Calculated properties

NiRhP (space group P4/nmm) by r²SCAN → incompressibility 238 GPa